DFT results

formula  space group  theory  bandgap difference (lowest direct − fundamental, DD-r2SCANH) [eV]
LiVO3  C2/m, No. 12  DD-r2SCANH  0.12
TcSeS  F-43m, No. 216  DD-r2SCANH with spin-orbit coupling  0.33
chalcopyrite AgAlTe2  -  DD-r2SCANH with spin-orbit coupling  0.00
Hg2TeO3  Pma2, No. 28  DD-r2SCANH with spin-orbit coupling  0.18
PtGa2Te4  I4/m  DD-r2SCANH with spin-orbit coupling  0.43
KLiZnTe2  I-4m2, No. 119  DD-r2SCANH with spin-orbit coupling  0.09
alpha-PbO2-type CaCl2  -  DD-r2SCANH  0.00
Na2ZnGeS4  I-4, No. 82  DD-r2SCANH with spin-orbit coupling  0.00
Cs2SnBr6  P-3m1, No. 164  DD-r2SCANH with spin-orbit coupling  0.08
betaII-Li3VO4  -  DD-r2SCANH  0.07
Tl4BSe2SCl  Cm  DD-r2SCANH with spin-orbit coupling  0.29
La4O4SeS  P-3m1, No. 164  DD-r2SCANH with spin-orbit coupling  0.15
Ba2MgUO6  Fm-3m  DD-r2SCANH with spin-orbit coupling  0.01
ordered Li2Hf0.5Ti0.5N2  P2/m, No. 10  DD-r2SCANH with spin-orbit coupling  0.16
KNaRhH5  Cm, No. 8  DD-r2SCANH with spin-orbit coupling  0.09
LiNbO3-type ZnTiO3  R3c, No. 161  DD-r2SCANH with spin-orbit coupling  0.08